Simulation summary

| Compound | Symmetry | Case | Functional | Remark | Net spin on all the N atoms [electrons] | Net spin on all the P atoms [electrons] | Net spin on all the Si atoms [electrons] |
|---|---|---|---|---|---|---|---|
| β-Si3N4 | P6_3/m | pair made of a phosphorus-for-silicon substitution and a phosphorus-for-silicon substitution, spin-1/2 center with charge +1 and roughly C1 symmetry | r2SCAN on HSE06 geometries | this charge is never the stable one | 0.43 | 0.49 | 0.08 |